DFT results

Yb3LuCo8 (space group P-4m2)
functional: MACE-MPA-0 (machine-learned potential)
shear modulus (Hill average): 27.88 GPa
Young's modulus (Hill average): 76.57 GPa
highest zone-centre vibration of the computed cell: 240.0 cm⁻¹
energy of mixing from YbCo2 and LuCo2 in the Fd-3m structure: -27.34 meV/atom
Poisson's ratio (Hill average): 0.373
longitudinal speed of sound in a polycrystal: 3.574 km/s

monoclinic Cd1 Cs1 Li1 O2 (space group No. 12)
functional: PBEsol
shear modulus (Hill average): 13.99 GPa
Young's modulus (Hill average): 38.28 GPa
Poisson's ratio (Hill average): 0.368
longitudinal speed of sound in a polycrystal: 3.476 km/s
transverse speed of sound in a polycrystal: 1.589 km/s